Simulation summary

Al2CsI5Cl2 in Fdd2, orthorhombic by DFT-PBE => density 1.75 g/cm³, energy above competing phases 15 meV/atom, cohesive energy 2.83 eV/atom
MnMg2N3 in Cmc21, orthorhombic by DFT-PBE => density 3.36 g/cm³, energy above competing phases 41 meV/atom, cohesive energy 4.33 eV/atom